formula & space group & case & theory & calculated electronic band gap [eV] \\
\hline
AgSnBi & I4mm & (100) surface, 5.0 Å film & LDA & 0.00 \\